[hybrid DFT (HSE06)] BaTa4S8 [P-1]: calculated energy band gap = 0.00 eV